Simulation summary

4H-SiC (P63mc), (10-10) surface, 8.0 Å film, hydrogen-capped / PET-MAD-S 1.6 (machine-learned potential) / surface energy relative to the bulk and H2 molecules: 0.078 J/m²
Sn$_2$SiGe$_3$(11$\bar{2}$0) slab (P3m1), 6.3 Å slab, dangling bonds saturated with H / DFT (r2SCAN) / surface energy relative to the bulk and H2 molecules: 0.284 J/m²
wurtzite SiGe(10$\bar{1}$0) slab (P6$_3$mc), 10.2 Å slab, dangling bonds saturated with H / optB88-vdW (remark: doubtful: it includes the strain energy of another functional's geometry) / surface energy relative to the bulk and H2 molecules: 0.354 J/m²
germanium(001) slab, 8.5 Å slab, dangling bonds saturated with H / revPBE+D3(BJ) (remark: doubtful: it includes the strain energy of another functional's geometry) / surface energy relative to the bulk and H2 molecules: 0.971 J/m²
SnSiGe$_2$(001) slab (C2/m), 7.1 Å slab, dangling bonds saturated with H / DFT (PBE) / surface energy relative to the bulk and H2 molecules: 0.489 J/m²
SiSn(100) slab (Pmm2), 6.4 Å slab, dangling bonds saturated with H / PET-OMat-S (machine-learned potential) / surface energy relative to the bulk and H2 molecules: 0.162 J/m²
SnSi$_2$Ge$_3$(11$\bar{2}$0) slab (P3m1), 8.2 Å slab, dangling bonds saturated with H / DFT (PBEsol) (remark: doubtful: it includes the strain energy of another functional's geometry) / surface energy relative to the bulk and H2 molecules: 0.194 J/m²
zinc blende SnGe(110) slab, 8.6 Å slab, dangling bonds saturated with H / DFT (PBE) / surface energy relative to the bulk and H2 molecules: 0.318 J/m²